Simulation summary

At the PBEsol ΔSCF on r2SCAN+rVV10 geometries level, a surface Zr atom (bonded to 6 O, and to O of the adsorbate; 1.3 Å below the adsorbate-free surface's top heavy atom) beside the adsorbed product of the step O-HfCl3* + H2O → O-HfCl2(OH)* + HCl (earlier: HfCl4 binds at O-H and loses Cl as HCl) on hydroxylated m-ZrO$_2$($\bar{1}$11) slab with 4.5 bridge-bonded OH per nm² of surface (surface coverage 0.75 nm⁻²) (remark: its lab check passed, but had no case like this; the product may have lower forms; less sure for a transition metal in a compound) shows a Zr 3d5/2 BE shift from the substrate signal of 0.08 eV.